revTPSS predicts that Ta substituting for Hf in HfZrO4 [P-4m2] (under +1.2% of biaxial strain in the (001) plane, 12.5% Ta) has a cell spin magnetic moment of 0.926 μ_B and a maximum local spin moment of 0.544 μ_B.
DFT-PBEsol predicts that a (001)-oriented surface of NdSF [P4/nmm, tetragonal] (20.4 Å thick film) has a maximum local spin moment of 3.002 μ_B.
r2SCAN+D3(BJ)+SOC predicts that Nb3WV2C6 [Pm] has a density of states within about 0.4 eV of the Fermi energy of 0.426 states/eV per atom.
DFT (LDA) gives a neutral barium monovacancy (V_Ba) (site 1 of 2) in Ba2RhNi [R3m, rhombohedral] (cell size N_atoms = 28) a density of states within about 0.4 eV of the Fermi energy of 1.121 states/eV per atom, a cell spin magnetic moment of 0.001 μ_B and a maximum local spin moment of 0.001 μ_B.
DFT-HSE06 gives an antimony-for-ruthenium substitution (Sb_Ru) in WC-type ruthenium monoboride (1 out of 18) a density of states within about 0.4 eV of the Fermi energy of 0.206 states/eV per atom.
DFT-HSE06 predicts that a neutral sulfur monovacancy (V_S) (site 1 of 2) in Cd5S3Se2 [Immm, orthorhombic] (30-atom supercell, referenced to the pure elements) (remark: doubtful: it includes the strain energy of another functional's geometry) has an energy of formation of 2.68 eV.
DFT-PBEsol predicts that a titanium-for-tin substitution (Ti_Sn) (site 1 of 2) in Sn6AsTe3S2 [C2/m, monoclinic] (1 out of 18) has a unit cell dimension a of 7.365 Å, a lattice parameter b of 12.74 Å, a length of lattice vector c of 7.327 Å, an average of the 6 shortest interatomic distances from the doping site of 2.704 Å and a relative variation of the volume per atom of 0.087 %.
DFT-PBEsol predicts that CsH2I [Pmmn, orthorhombic] has a calculated direct band gap of 4.309 eV.